Calculated properties

InMo2N3 (P-6m2) | DFT-r2SCAN | calculated bandgap: 0.00 eV
In2V2Te5 (P63/mmc) | r²SCAN+rVV10 | largest atomic magnetic moment: 2.14 μB | magnetization: 0.00 T | abs(P(EF)): 0.00 % | min(E_non-FM) − EFM: -23 meV per magnetic atom
VMnC (Pmn21) | DFT-r2SCAN | shear modulus: 103 GPa | Young's modulus: 253 GPa
Mg2Ga2O5 (P21/m) | DFT-r2SCAN | cell volume per atom: 10.0 Å^3/atom
Ga2CrO5 (Pnnm) | r²SCAN+U | cell volume per atom: 12.4 Å^3/atom
TiNb2C3 (P-3m1) | DFT-r2SCAN | shear modulus: 211 GPa | Young's modulus: 511 GPa
CdCr2SeS3 (Imm2) | DFT-r2SCAN | enthalpy of formation: -0.96 eV per atom
ZnBe2Si3N6 (Cm) | r²SCAN, Reuss's bound at 300 K | bulk modulus (Reuss bound) at 300 K calculated with r²SCAN: 218.5 GPa
Na2BaIn4Bi2Sb2 (R-3m) | r²SCAN+rVV10 | density ρ: 5.79 g/cm³ | energy relative to competing phases: 32 meV atom⁻¹ | cohesion energy: 2.77 eV per atom | total DOS at the Fermi energy: 0.01 per eV per atom
RuIr2O7 (P21212) | r²SCAN+rVV10 | enthalpy of formation: -0.96 eV per atom
Cu2O(SeO4) (C2/m) | r²SCAN+rVV10 | cell volume per atom: 12.4 Å^3/atom
CaTcO3 (R-3c) | DFT-r2SCAN | density ρ: 5.29 g/cm³ | energy relative to competing phases: 25 meV atom⁻¹ | cohesion energy: 5.78 eV per atom